Crystal; System; Method; Remark; Result
attack of F⁻(aq) that cleaves the Ti–O linkage in Ti(OSiH3)2(OH)–OSiH3 (a molecular model of titanium silicate); 3 further explicit waters, etchant at 1 mol/L, a path on which the metal first binds the new group; PBE0-D3(BJ)/SMD//B3LYP-D4; "this method missed its lab check; the vibrations don't confirm a saddle; includes the metal's uptake of water; the metal may hold too few waters; forms with a further bridge, which can be much lower, were left out"; free energy of the third transition state (Ti-O bond breaking) with respect to the isolated reactants at 25 °C 22.7 kJ/mol
Zn–O bond scission in Zn(OH)(H2O)2–OGa(OH)2(H2O) by the HF2⁻ ion in water (cluster model of In-, Ga-, Zn- or Sn-based oxides like IGZO or ITO); 3 further explicit waters, etchant at 1 mol/L, a path on which the metal first binds the new group; LC-ωPBE-D3(BJ)/SMD//B3LYP-D4; "this method missed its lab check; in ωB97M-V/SMD it lies below a neighboring minimum, so is no barrier from that side; includes the metal's uptake of water; the metal may hold too few waters; forms with a further bridge, which can be much lower, were left out"; free energy of the third transition state (Zn-O bond breaking) with respect to the isolated reactants at 25 °C 2.2 kJ/mol
Si(OH)3–CH3 + H3O⁺(aq) (Si–C acid hydrolysis, low-k OSG cluster model); 1 further explicit water, etchant at 1 mol/L, dissociative path; DLPNO-CCSD(T)/CBS//B3LYP-D4 plus ωB97M-V/SMD solvation; "this method missed its lab check; no saddle was found, so a constrained structure stands in for it; with so few waters the separated reactants lie too high, so the etchant seems too reactive"; free energy of the third transition state (Si–O bond forming, hydrogen transfer) with respect to the isolated reactants at 25 °C 154.7 kJ/mol